Crystal, Symmetry, System, Theory, Remark, Result
interface model of monoclinic HfO2(001) on a-SiO2, -, Si atom (bonded to 3 O at 1.69 to 1.75 Å and 1 Hf at 2.69 Å; 1.4 Å from the defect's centre; 0.6 Å into the amorphous SiO2 from the interface) at an O vacancy (charge -1; spin moment 1 μB; 0.6 Å into the amorphous SiO2 from the interface) in a stack, PBEsol ΔSCF on HSE06 geometries, atoms' shifts narrowly missed their lab check; one small model of the interface; the mean of any spin-split line; the frozen core made Si's shifts 12% too large in test molecules, "E_B(Si 2p, with defect) − E_B(Si 2p, same atom without defect) -1.53 eV"
bilayer model 2 of a-SiO2 on top of a-InGaZnO4, -, Si atom (bonded to 3 O at 1.62 to 1.63 Å and 1 Si at 2.37 Å; 1.2 Å from the defect's centre; 5.2 Å into the amorphous SiO2 from the interface) at an O vacancy (charge 0; 5.7 Å into the amorphous SiO2 from the interface) in a stack, PBEsol ΔSCF on HSE06 geometries, atoms' shifts narrowly missed their lab check; one small model of the interface; the frozen core made Si's shifts 12% too large in test molecules, "E_B(Si 2p, with defect) − E_B(Si 2p, same atom without defect) -0.61 eV; initial-state contribution to the Si 2p core-level shift relative to the same atom without the defect -0.21 eV; final-state relaxation contribution to the Si 2p BE shift vs. the same atom with no defect -0.40 eV"
Si3N4 on the polar faces of GaN, -, Si atom (bonded to 4 N at 1.69 to 1.81 Å; 1.7 Å from the defect's centre; 3.0 Å into the amorphous Si3N4 from the interface at the N face (000-1) of GaN) at an N vacancy (charge +3; 4.0 Å into the amorphous Si3N4 from the interface at the N face (000-1) of GaN) in a stack, r²SCAN ΔSCF on HSE06 geometries, atoms' shifts narrowly missed their lab check; one small model of the interface; the frozen core made Si's shifts 12% too large in test molecules, ΔBE(Si 2p) vs. the interior mean of defect-free amorphous Si3N4 1.06 eV
SiO2 on the polar faces of 4H-SiC, -, Si atom (bonded to 3 O at 1.63 to 1.64 Å and 1 Si at 2.41 Å; 1.4 Å from the defect's centre; 2.6 Å into the amorphous SiO2 from the interface at the Si face (0001) of 4H-SiC) at an O vacancy (charge 0; 2.7 Å into the amorphous SiO2 from the interface at the Si face (0001) of 4H-SiC) in a stack, PBEsol ΔSCF on HSE06 geometries, atoms' shifts narrowly missed their lab check; one small model of the interface; the frozen core made Si's shifts 12% too large in test molecules; includes this model's interface dipole, "Si 2p XPS peak shift toward higher binding energy relative to the mean line inside defect-free 4H-SiC 1.56 eV; initial-state component of the Si 2p binding-energy shift, referenced to the average peak position inside pristine 4H-SiC 0.59 eV; core-hole relaxation contribution to the Si 2p chemical shift vs. the defect-free 4H-SiC interior average 0.97 eV"
HfO2/SiO2/Si(001), -, Si atom (bonded to 1 O at 1.61 Å and 3 Si at 2.32 to 2.33 Å; bonded to the added O; 5.6 Å into the Si from the Si/SiO2 interface at the channel's upper face) at interstitial O (charge 0; 6.5 Å into the Si from the Si/SiO2 interface at the channel's upper face) in a stack, HSE06 ΔSCF, atoms' shifts narrowly missed their lab check; one small model of the interface; the frozen core made Si's shifts 12% too large in test molecules, "E_B(Si 2p, with defect) − E_B(Si 2p, same atom without defect) 0.54 eV"
HfO2/SiO2 on Si0.75Ge0.25(001) pseudomorphically strained to Si, -, "Si atom (bonded to 1 H at 1.47 Å, 2 Si at 2.34 to 2.35 Å and 1 Ge at 2.39 Å; bonded to the added H; 1.5 Å into the Si0.75Ge0.25 from the Si0.75Ge0.25/SiO2 interface at the channel's upper face) at a Si vacancy with added 4 H (charge 0; 3.0 Å into the Si0.75Ge0.25 from the Si0.75Ge0.25/SiO2 interface at the channel's upper face) in a stack", HSE06 ΔSCF, atoms' shifts narrowly missed their lab check; one small model of the interface; the alloy is an ordered stand-in; the frozen core made Si's shifts 12% too large in test molecules, Si 2p core-level shift relative to the mean binding energy inside defect-free Si0.75Ge0.25 -0.13 eV
SiO2/Si(001), -, Si atom (bonded to 3 O at 1.64 to 1.65 Å and 1 Si at 2.36 Å; 1.3 Å from the defect's centre; 1.0 Å into the amorphous SiO2 from the interface) at a regular Si-Si bond with added F (charge -1; 0.3 Å into the amorphous SiO2 from the interface) in a stack, r²SCAN ΔSCF on HSE06 geometries, atoms' shifts narrowly missed their lab check; one small model of the interface; the passivant doesn't stay bonded at the defect; the frozen core made Si's shifts 12% too large in test molecules, "E_B(Si 2p, with defect) − E_B(Si 2p, same atom without defect) -0.49 eV"
SiO2 with an underlying Si3N4 layer, -, "Si atom (bonded to 2 O at 1.64 to 1.65 Å, 1 N at 1.70 Å and 1 Si at 2.38 Å; 1.5 Å from the defect's centre; 0.4 Å into the amorphous SiO2 from the interface) at an O vacancy (charge -1; spin moment 1 μB; 0.4 Å into the amorphous SiO2 from the interface) in a stack", HSE06 ΔSCF, atoms' shifts narrowly missed their lab check; one small model of the interface; the mean of any spin-split line; the carrier is trapped on other atoms nearby; the frozen core made Si's shifts 12% too large in test molecules; includes this model's interface dipole, ΔBE(Si 2p) vs. the interior mean of defect-free amorphous Si3N4 -0.79 eV
Si3N4 on Si(001), -, Si atom (bonded to 4 Si at 2.35 to 2.42 Å; 2.3 Å from the defect's centre; 7.8 Å into the Si from the other interface) at a Si vacancy (charge -1; spin moment 1 μB; 9.3 Å into the Si from the interface) in a stack, HSE06 ΔSCF, atoms' shifts narrowly missed their lab check; one small model of the interface; the mean of any spin-split line; the frozen core made Si's shifts 12% too large in test molecules, "E_B(Si 2p, with defect) − E_B(Si 2p, same atom without defect) -0.40 eV"
zincblende AlAs, -, "As-site C paired with Al-site Si, charge 0, atom: Si with 1 C at 1.90 Å and 3 As at 2.45 Å, part of the defect", PBEsol ΔSCF on r²SCAN geometries, such values missed their lab check; one k-point can split like atoms by about 0.3 eV; the frozen core may make Si's shifts 10 to 20% too large, Si 2p binding energy minus that of silicon substituting for aluminum in charge state +1 -0.23 eV
amorphous SiO2 layer on beta-Ga2O3(-201), -, Si atom (bonded to 4 O at 1.60 to 1.74 Å; 2.9 Å from the defect's centre; 0.3 Å into the amorphous SiO2 from the interface) at an O vacancy (charge 0; 1.3 Å into the amorphous SiO2 from the interface) in a stack, r²SCAN ΔSCF on HSE06 geometries, atoms' shifts narrowly missed their lab check; one small model of the interface; the frozen core made Si's shifts 12% too large in test molecules, ΔBE(Si 2p) vs. the interior mean of defect-free amorphous SiO2 0.30 eV
C-type Y2O3, -, "O-site F paired with Y-site Si, charge +2, on the Y site with 6 O at 2.25 to 2.33 Å, atom: Si with 4 O at 1.68 to 1.69 Å, part of the defect", HSE06 ΔSCF on r²SCAN geometries, such values missed their lab check; the frozen core may make Si's shifts 10 to 20% too large, Si 2p binding energy minus that of silicon substituting for yttrium in charge state +1 0.24 eV
coherent epitaxial Si0.5Ge0.5 film on Si(001), -, Si atom (bonded to 2 Si at 2.37 to 2.50 Å and 1 Ge at 2.41 Å; 1.9 Å from the defect's centre; 3.5 Å into the Si0.5Ge0.5 from the interface) at a Si vacancy (charge -1; spin moment 1 μB; 4.9 Å into the Si0.5Ge0.5 from the interface) in a stack, PBEsol ΔSCF on HSE06 geometries, "atoms' shifts narrowly missed their lab check; one small model of the interface; the mean of any spin-split line; includes a move of the unpaired electrons, which photoemission may not show; the frozen core made Si's shifts 12% too large in test molecules", Si 2p core-level shift relative to the mean binding energy inside defect-free Si0.5Ge0.5 -0.14 eV
diamond cubic Si, -, "substitutional Pt paired with substitutional Se, charge +2, atom: Si with 3 Si at 2.33 to 2.35 Å and 1 Se at 2.46 Å, 2.5 Å from the defect", r²SCAN ΔSCF, such values missed their lab check; one k-point can split like atoms by about 0.3 eV; the frozen core may make Si's shifts 10 to 20% too large, "ΔBE(Si 2p) vs. defect-free bulk 1.28 eV; initial-state component of the silicon 2p XPS chemical shift, referenced to the defect-free host 1.33 eV; core-hole screening component of the silicon 2p XPS chemical shift vs. the defect-free crystal -0.05 eV"
Si3N4 on the polar faces of Al0.25Ga0.75N, -, Si atom (bonded to 4 N at 1.74 to 1.91 Å; 4.1 Å from the defect's centre; 2.2 Å into the amorphous Si3N4 from the interface at the metal face (0001) of Al0.25Ga0.75N) at a Ga dangling bond (backed by three N) (charge +1; 1.1 Å into the Al0.25Ga0.75N from the interface at the metal face (0001) of Al0.25Ga0.75N) in a stack, HSE06 ΔSCF, atoms' shifts narrowly missed their lab check; one small model of the interface; the frozen core made Si's shifts 12% too large in test molecules, "E_B(Si 2p, with defect) − E_B(Si 2p, same atom without defect) 0.33 eV"
SiO2/Si0.5Ge0.5(001) system with the in-plane lattice parameter fixed to that of Si, -, Si atom (bonded to 3 O at 1.62 to 1.65 Å and 1 Si at 2.51 Å; 1.3 Å from the defect's centre; 5.3 Å into the amorphous SiO2 from the interface) at an O vacancy (charge 0; 4.5 Å into the amorphous SiO2 from the interface) in a stack, HSE06 ΔSCF, atoms' shifts narrowly missed their lab check; one small model of the interface; the alloy is an ordered stand-in; the frozen core made Si's shifts 12% too large in test molecules; includes this model's interface dipole, Si 2p core-level shift relative to the mean binding energy inside defect-free Si0.5Ge0.5 3.74 eV
ZrO2/SiO2/Si(001), -, Si atom (bonded to 3 O at 1.62 to 1.67 Å and 1 Si at 2.51 Å; 1.4 Å from the defect's centre; 2.4 Å into the amorphous SiO2 from the Si/SiO2 interface at the channel's upper face) at an O vacancy (charge 0; 2.2 Å into the amorphous SiO2 from the Si/SiO2 interface at the channel's upper face) in a stack, HSE06 ΔSCF, atoms' shifts narrowly missed their lab check; one small model of the interface; the frozen core made Si's shifts 12% too large in test molecules; includes this model's interface dipole, Si 2p BE shift (zero at the mean line inside defect-free Si) 3.17 eV
HfO2/Si(001), -, "Si atom (bonded to 1 H at 1.51 Å, 1 O at 1.67 Å and 2 Si at 2.34 to 2.37 Å; bonded to the added H; 0.5 Å into the Si from the interface) at an O vacancy with added 2 H (charge 0; at the interface) in a stack", PBEsol ΔSCF on HSE06 geometries, atoms' shifts narrowly missed their lab check; one small model of the interface; the frozen core made Si's shifts 12% too large in test molecules, "E_B(Si 2p, with defect) − E_B(Si 2p, same atom without defect) -0.59 eV; initial-state contribution to the Si 2p core-level shift relative to the same atom without the defect -0.43 eV; final-state relaxation contribution to the Si 2p BE shift vs. the same atom with no defect -0.16 eV"
Hf0.5Zr0.5O2/SiO2/Si(001), -, Si atom (bonded to 1 O at 1.70 Å and 2 Si at 2.42 to 2.43 Å; 0.0 Å from the defect's centre; 0.1 Å into the Si from the Si/SiO2 interface at the channel's lower face) at a Si dangling bond (backed by two Si and one O) (charge -1; 0.1 Å into the Si from the Si/SiO2 interface at the channel's lower face) in a stack, HSE06 ΔSCF, atoms' shifts narrowly missed their lab check; one small model of the interface; the frozen core made Si's shifts 12% too large in test molecules, "E_B(Si 2p, with defect) − E_B(Si 2p, same atom without defect) -1.63 eV"
2H-AlN, -, "Al-site B paired with Al-site Si, charge -1, atom: Si with 4 N at 1.68 to 1.80 Å, part of the defect", HSE06 ΔSCF on r²SCAN geometries, such values missed their lab check; the frozen core may make Si's shifts 10 to 20% too large, Si 2p binding energy minus that of silicon substituting for aluminum in charge state +1 -1.44 eV
amorphous SiO2 between TiN(001) electrodes with 1.7 more O per nm², -, "Si atom (bonded to 2 O at 1.66 to 1.76 Å, 1 N at 1.93 Å and 1 Ti at 2.56 Å; 2.9 Å from the defect's centre; 2.0 Å into the amorphous SiO2 from the electrode's outer plane) at H on O's site (2.0 Å into the amorphous SiO2 from the electrode's outer plane) in a stack", LAK ΔSCF on r²SCAN geometries, atoms' shifts narrowly missed their lab check; one small model of the interface; the shift's zero is unsure by a few tenths of an eV; the frozen core made Si's shifts 12% too large in test molecules, Si 2p core-level shift (CLS) referenced to the average binding energy 3 to 5.5 Å from the metal in amorphous SiO2 with the defect absent -2.22 eV
non-crystalline ZrO2 layer over a non-crystalline SiO2 underlayer, -, Si atom (bonded to 4 O at 1.57 to 1.73 Å; 2.2 Å from the defect's centre; 1.5 Å into the amorphous SiO2 from the interface) at an O vacancy (charge +2; 3.1 Å into the amorphous SiO2 from the interface) in a stack, PBEsol ΔSCF on HSE06 geometries, atoms' shifts narrowly missed their lab check; one small model of the interface; the frozen core made Si's shifts 12% too large in test molecules; not converged with the cell's size, "E_B(Si 2p, with defect) − E_B(Si 2p, same atom without defect) 0.24 eV; initial-state contribution to the Si 2p core-level shift relative to the same atom without the defect 0.26 eV"
SiO2/Si0.75Ge0.25(001) system with the in-plane lattice parameter fixed to that of Si, -, Si atom (bonded to 3 Si at 2.35 to 2.55 Å and 1 Ge at 2.47 Å; 2.1 Å from the defect's centre; 7.8 Å into the Si0.75Ge0.25 from the interface) at a Si vacancy (charge -2; 8.9 Å into the Si0.75Ge0.25 from the interface) in a stack, PBEsol ΔSCF on HSE06 geometries, atoms' shifts narrowly missed their lab check; one small model of the interface; the alloy is an ordered stand-in; the frozen core made Si's shifts 12% too large in test molecules, Si 2p core-level shift relative to the mean binding energy inside defect-free Si0.75Ge0.25 -0.75 eV; initial-state Si 2p CLS vs. the mean line of the defect-free Si0.75Ge0.25 interior -0.60 eV; core-hole screening term in the silicon 2p photoemission shift from the mean line inside the Si0.75Ge0.25 before the defect is introduced -0.15 eV
monoclinic HfO2, P21/c, "Si on Hf's site next to Si on Hf's site, charge -2, atom: Si with 4 O at 1.66 to 1.72 Å, part of the defect", r²SCAN ΔSCF, such values missed their lab check; the frozen core may make Si's shifts 10 to 20% too large, Si 2p binding energy minus that of silicon substituting for hafnium in charge state 0 -0.68 eV; initial-state contribution to the Si 2p core-level shift relative to substitutional Si on the Hf site in charge state 0 -0.59 eV; final-state contribution to the Si 2p core-level shift relative to Si on the Hf site in charge state 0 -0.09 eV